At the DFT-r2SCAN level, Pt3GeSi in Cmcm (ε_biax = -2% in the (001) plane) (remark: doubtful) shows an electronic density of states near the Fermi level (within about 0.2 eV) of 0.304 states/eV per atom and a strain energy per atom of 7.693 meV atom⁻¹.